Calculated properties

crystal  symmetry  case  functional  remark  result
hexagonal La2O3  P-3m1  Sr on La's site next to a vacancy of O, in its lowest form at each charge  DD-r²SCAN  not checked against measurements  transition level ε(0/−) measured from the VBM 4.89 eV; dε(0/-1)/dP, referenced to the VBM 25 meV/GPa; shift per unit pressure of the (0/-1) trap depth measured from the conduction band edge, EC − ET -22 meV/GPa
amorphous oxide of Ga and Zn in the atomic ratio 1:5  -  Zn atom (bonded to 4 O at 1.92 to 2.08 Å) (the higher in coupling of 2 such), defect-free, melt-quenched sample 6  r²SCAN with semicore states  such values missed their lab check; a learned potential made the glass  QCC C_Q for Zn-67 23.9 MHz
the reaction CH3OH* → CH3O* + H* on Ru(0001) precovered with 1.3 dmpd per nm²  -  1.59 nm² cell, dmpd: 2,4-dimethylpentadienyl  r²SCAN+rVV10//rev-vdW-DF2  the same calculation in rev-vdW-DF2 missed its lab check on clean surfaces' barriers; the clean surface's cell may differ in width  TS energy shift, covered minus clean surface, gas-referenced -0.03 eV
regular Si-Si bond with added H and F near the interface of Si4O5N2 on Si(001)  -  in the silicon, 1.0 Å away from interface 1  HISS  one site in one model; the same calculation in HSE06 missed its lab check  defect level (+2/0) above EV of silicon 0.17 eV